Computed values

We ran PET-OMat-S (machine-learned potential) on lithium incorporated on the tin sublattice in hexagonal BaO4Sn3 (P-62c, no. 190) (sublattice concentration 1/12) and found that its substitution energy is -0.43 eV.
We ran GGA-PBEsol on monoclinic Al8La3Sr (Cm, no. 8) and found that its D(E) averaged from about 0.4 eV below to about 0.4 eV above E_F is 0.564 states/eV per atom.
We ran r2SCAN+rVV10 on monoclinic ordered Ba1.5Sr0.5CuAsO (Pm, no. 6) and found that its directionally averaged hole effective mass (harmonic mean) is 0.384 m₀ and its alloy formation enthalpy from the P21/m parent compounds Ba2CuAsO and Sr2CuAsO is 15.65 meV atom⁻¹.
When the (010) surface of Ru4Ni (Immm) (3.7 Å film) is calculated with r2SCAN+rVV10, the E_surf is 3.39 J/m2.
When lead incorporated on the zirconium sublattice in rhombohedral N2Zr3 (R-3c, no. 167) (Pb doping level: 16.7%) is calculated with LDA, the D(E) averaged from about 0.4 eV below to about 0.4 eV above E_F is 0.397 states/eV per atom.
Experimentally, AlN3Ti4 (P63/mmc) has a band gap of 0 eV (a metal, no gap). We ran LC-ωPBE on hexagonal AlN3Ti4 (P63/mmc, no. 194) (remark: doubtful) and found that its theoretical maximum gap around the Fermi energy is 2.127 eV and its theoretical gap between the highest occupied and lowest unoccupied levels is 2.127 eV.
We ran optPBE-vdW on a (110) slab of tetragonal AuPt4 (I4/m, no. 87) (film 13.3 angstroms in thickness) and found that its D(E) averaged from about 0.2 eV below to about 0.2 eV above E_F is 1.500 states/eV per atom.
We ran GGA-PBEsol on rhombohedral Co4FeNi2 (R3m, no. 160) and found that its formation enthalpy is 0.03 eV atom⁻¹.